compound; space group; system; functional; result
Ga₃AlPAs₃(112̄0) surface; #156; thickness t = 9.9 Å; TASK; electron affinity 3.4 eV
Zr₄Co₇Ge₆; #229; neutral antisite cobalt on the zirconium sublattice (Co_Zr), 34 atoms/cell; r2SCAN+rVV10; "density of states within about 0.4 eV of the Fermi level 0.506 states/eV per atom; spin polarisation near the Fermi level 9.25 %; net spin moment of the cell 13 μB; largest spin moment on one atom 1.809 μB"